First-principles data

PBE+D3(BJ) run on GaP₂Rb₃ (#15) finished: electron effective mass = 0.32 m_0
DFT (LDA) run on MoSe₂, isolated sheet, biaxial in-plane strain ε = +1.5% finished: electron effective mass = 0.46 m_0
DFT-r2SCAN run on cubic perovskite CsF₃Mg, same cell size and shape as RbMgF₃ finished: electron effective mass = 0.44 m_0
DFT (LDA) run on Ge₄S₂SeTe (#6) (remark: doubtful: the gap is so narrow that the bands may be inverted) finished: electron effective mass = 0.15 m_0
DFT-PBEsol run on GaTe, sheet, -0.5% biaxial strain in its plane finished: electron effective mass = 0.31 m_0
DFT-r2SCAN run on Al₆As₅P (#8) (remark: doubtful) finished: electron effective mass = 0.32 m_0
LAK run on BaO₂ (#62) (remark: doubtful) finished: electron effective mass = 1.67 m_0
PBE+D3(BJ) run on SSeSn (#10) (remark: doubtful) finished: electron effective mass = 0.41 m_0
DFT-PBE run on Mg4CdZnAs4 (Pm) (remark: doubtful) finished: electron effective mass = 0.20 m_0
DFT-PBEsol run on SnSb2S2Te2, sheet, +2% biaxial strain in its plane finished: electron effective mass = 0.27 m_0
PBE+D3(BJ) run on CdMgO₃Zn (#156), +1.5% [11̄00] uniaxial strain finished: electron effective mass = 0.19 m_0
DFT-PBE run on AlGaIn₂O₆ (#146) finished: electron effective mass = 0.21 m_0
MS2 run on CdTe₂Zn (#115), +1.6% [001] uniaxial strain finished: electron effective mass = 0.09 m_0
DFT-PBEsol run on Be₃CdSe₂Te₂ (#6) finished: electron effective mass = 0.18 m_0
GFN1-xTB (tight binding) run on B₄NP₃ (#25) finished: electron effective mass = 0.67 m_0
DFT-PBE run on HgNa₂O₂ (#139), (001) plane strained biaxially by +2.4%, remaining dimensions unchanged finished: electron effective mass = 0.54 m_0